Simulation summary

Calculations on gaseous Zr(MeCp)2(OMe)⁻ (singlet, anion of: methoxobis(methylcyclopentadienyl)zirconium) with ωB97X-D3(BJ) (remark: more diffuse functions might bind the anion more) yield a Hirshfeld charge on Zr of 0.29 e, a Hirshfeld charge on each methylcyclopentadienyl ligand of -0.47 e and a sum of Hirshfeld atomic charges over the OCH3 ligand of -0.35 e.

Calculations on gaseous ZrO⁻ (doublet, anion of: zirconium monoxide) with ωB97X-D3(BJ) yield a Hirshfeld charge on Zr of -0.43 e, a Hirshfeld charge on O of -0.57 e, a Hirshfeld spin density on Zr of 1.01 and a Hirshfeld spin density on O of -0.01.

Calculations on gaseous ZrO(OH)⁻ (singlet, anion of: hydroxooxozirconium) with ωB97X-D3(BJ) yield a Hirshfeld charge on Zr of -0.14 e, a Hirshfeld charge on the terminal O atom bonded to the central Zr of -0.57 e and a Hirshfeld charge on the hydroxyl group of -0.30 e.

Calculations on gaseous ZrCl3(NC4H8)⁺ (doublet, cation of: trichloro(pyrrolidino)zirconium) with ωB97X-D3(BJ) yield a Hirshfeld charge on Zr of 0.75 e, a Hirshfeld net atomic charge on each chlorine of -0.09 e, a Hirshfeld charge on the pyrrolidino ligand of 0.53 e, a Hirshfeld spin density on Zr of 0.04, a per-atom Cl Hirshfeld spin population of 0.02 and a Hirshfeld spin population on the pyrrolidino ligand of 0.94.

With ωB97X-D3(BJ), we obtain for gaseous Zr(O)H⁻ (singlet, anion of: hydridooxozirconium) a Hirshfeld charge on Zr of -0.20 e, a Hirshfeld charge on O of -0.55 e and a Hirshfeld charge on H of -0.25 e.

Calculations on gaseous ZrCl(OH) (name: chloro(hydroxo)zirconium) with ωB97X-D3(BJ) (remark: a ground state's spin is unsure) yield a Hirshfeld charge on Zr of 0.48 e, a Hirshfeld charge on Cl of -0.28 e, a Hirshfeld charge on the hydroxyl group of -0.21 e, a Hirshfeld spin density on Zr of 1.94, a Hirshfeld spin density on Cl of 0.04 and an OH ligand Hirshfeld spin population of 0.03.

With ωB97X-D3(BJ), we obtain for gaseous ZrBr⁺ (triplet, cation of: zirconium monobromide) a Hirshfeld charge on Zr of 0.99 e, a Hirshfeld charge on Br of 0.01 e, a Hirshfeld spin density on Zr of 1.98 and a Hirshfeld spin density on Br of 0.02.

Calculations on gaseous ZrCl3(O2CH)⁻ (doublet, anion of: trichloro(formato)zirconium) with ωB97X-D3(BJ) yield a Hirshfeld charge on Zr of 0.41 e, a min. signed Hirshfeld charge on one Cl atom of -0.36 e, a highest q_Hirshfeld among the Cl atoms of -0.33 e, a Hirshfeld charge on the formato ligand of -0.39 e, a Hirshfeld spin density on Zr of 0.80 and a lowest integrated spin density on a single Cl atom (Hirshfeld partitioning) of 0.02.

With ωB97X-D3(BJ), we obtain for gaseous Zr(MeCp)Me(OMe) (name: methoxo(methyl)(methylcyclopentadienyl)zirconium) a Hirshfeld charge on Zr of 0.52 e, a methylcyclopentadienyl ligand charge (Hirshfeld) of -0.05 e, a Hirshfeld charge on the CH₃ ligand of -0.25 e, a sum of Hirshfeld atomic charges over the OCH3 ligand of -0.22 e, a Hirshfeld spin density on Zr of 0.85 and a Hirshfeld spin population (Nα − Nβ) of the CpMe moiety of 0.12.

With ωB97X-D3(BJ), we obtain for gaseous ZrCl2(OtBu)⁻ (singlet, anion of: (tert-butoxo)dichlorozirconium) a Hirshfeld charge on Zr of 0.03 e, a Hirshfeld net atomic charge on each chlorine of -0.36 e and a net charge on the t-BuO group from Hirshfeld population analysis of -0.32 e.

With ωB97X-D3(BJ), we obtain for gaseous Zr(OtBu)⁺ (triplet, cation of: (tert-butoxo)zirconium) a Hirshfeld charge on Zr of 0.93 e, a net charge on the t-BuO group from Hirshfeld population analysis of 0.07 e, a Hirshfeld spin density on Zr of 1.98 and a spin population on t-BuO (Hirshfeld) of 0.02.

Calculations on gaseous ZrCl2Br⁻ (singlet, anion of: bromodichlorozirconium) with ωB97X-D3(BJ) (remark: a ground state's spin is unsure) yield a Hirshfeld charge on Zr of 0.01 e, a Hirshfeld net atomic charge on each chlorine of -0.33 e and a Hirshfeld charge on Br of -0.35 e.

Calculations on gaseous Zr(allyl)Cl3 (name: (allyl)trichlorozirconium) with ωB97X-D3(BJ) yield a Hirshfeld charge on Zr of 0.59 e, a net Hirshfeld charge on the allyl ligand of 0.00 e, a min. signed Hirshfeld charge on one Cl atom of -0.21 e and a highest q_Hirshfeld among the Cl atoms of -0.19 e.

Calculations on gaseous ZrCl(NMe2)2 (name: chlorobis(dimethylamido)zirconium) with ωB97X-D3(BJ) yield a Hirshfeld charge on Zr of 0.51 e, a Hirshfeld charge on Cl of -0.28 e, a q_Hirshfeld per NMe2 ligand of -0.12 e, a Hirshfeld spin density on Zr of 0.95, a Hirshfeld spin density on Cl of 0.02 and a spin population per NMe2 group (Hirshfeld) of 0.02.

Calculations on gaseous ZrCl2(NH2)2⁺ (doublet, cation of: diamidodichlorozirconium) with ωB97X-D3(BJ) yield a Hirshfeld charge on Zr of 0.85 e, a Hirshfeld net atomic charge on each chlorine of -0.10 e, a lowest Hirshfeld charge on a single amido ligand of 0.16 e, a most positive Hirshfeld fragment charge of an amido ligand of 0.18 e, a Hirshfeld spin density on Zr of -0.07 and a per-atom Cl Hirshfeld spin population of 0.00.

Calculations on gaseous ZrI⁺ (triplet, cation of: zirconium monoiodide) with ωB97X-D3(BJ) yield a Hirshfeld charge on Zr of 0.91 e, a Hirshfeld charge on I of 0.09 e, a Hirshfeld spin density on Zr of 1.99 and a Hirshfeld spin density on I of 0.01.

With ωB97X-D3(BJ), we obtain for gaseous ZrCp2Me2⁻ (doublet, anion of: bis(cyclopentadienyl)dimethylzirconium) a Hirshfeld charge on Zr of 0.39 e, a q_Hirshfeld per Cp ligand of -0.34 e, a net Hirshfeld charge of each methyl (CH3) ligand of -0.36 e, a Hirshfeld spin density on Zr of 0.57, a Hirshfeld spin population on each cyclopentadienyl ligand of 0.17 and a Hirshfeld ρs per Me ligand of 0.04.

With ωB97X-D3(BJ), we obtain for gaseous ZrI3⁻ (triplet, anion of: zirconium triiodide) (remark: a ground state's spin is unsure) a Hirshfeld charge on Zr of 0.05 e, a min. signed Hirshfeld charge on one I atom of -0.36 e, a highest q_Hirshfeld among the I atoms of -0.32 e, a Hirshfeld spin density on Zr of 1.79, a lowest integrated spin density on a single I atom (Hirshfeld partitioning) of 0.04 and a maximum Hirshfeld atomic spin population for I of 0.09.

Calculations on gaseous ZrCl3Br (name: bromotrichlorozirconium) with ωB97X-D3(BJ) yield a Hirshfeld charge on Zr of 0.60 e, a Hirshfeld net atomic charge on each chlorine of -0.16 e and a Hirshfeld charge on Br of -0.13 e.

With ωB97X-D3(BJ), we obtain for gaseous ZrCpBr2 (name: dibromo(cyclopentadienyl)zirconium) a Hirshfeld charge on Zr of 0.41 e, a charge on the Cp moiety from Hirshfeld population analysis of 0.04 e, a Hirshfeld net atomic charge on each bromine of -0.22 e, a Hirshfeld spin density on Zr of 0.86, a Hirshfeld spin density on the cyclopentadienyl ligand of 0.11 and a per-atom Br Hirshfeld spin population of 0.01.

Calculations on gaseous ZrOBr⁺ (singlet, cation of: bromooxozirconium) with ωB97X-D3(BJ) yield a Hirshfeld charge on Zr of 1.34 e, a Hirshfeld charge on O of -0.33 e and a Hirshfeld charge on Br of -0.01 e.

With ωB97X-D3(BJ), we obtain for gaseous Zr(NEt2)2⁻ (doublet, anion of: bis(diethylamido)zirconium) a Hirshfeld charge on Zr of -0.17 e, a Hirshfeld charge on each diethylamido ligand of -0.42 e, a Hirshfeld spin density on Zr of 0.96 and a Hirshfeld spin population on each diethylamido ligand of 0.02.

Calculations on gaseous ZrOCl (name: chlorooxozirconium) with ωB97X-D3(BJ) yield a Hirshfeld charge on Zr of 0.70 e, a Hirshfeld charge on O of -0.46 e, a Hirshfeld charge on Cl of -0.24 e, a Hirshfeld spin density on Zr of 0.98, a Hirshfeld spin density on O of 0.00 and a Hirshfeld spin density on Cl of 0.01.

With ωB97X-D3(BJ), we obtain for gaseous ZrF4(SMe2) (name: (dimethyl sulfide)tetrafluorozirconium) a Hirshfeld charge on Zr of 0.85 e, a Hirshfeld net atomic charge on each fluorine of -0.28 e and a Hirshfeld charge on the dimethyl sulfide ligand of 0.28 e.